* LaIrPO (P4/nmm), 193Ir Mössbauer spectrum: r2SCAN meta-GGA quadrupole splitting (Ir) 0.08 mm/s
* LaY$_{2}$Al (Immm): r2SCAN meta-GGA states at Fermi level 1.01 per eV per atom, unenhanced Sommerfeld coefficient 9.48 mJ/(mol K²)